{"formula": "ZrFeSi2", "sg": "Pbam", "xc": "r²SCAN", "volume per atom [Å³/atom]": 14.5}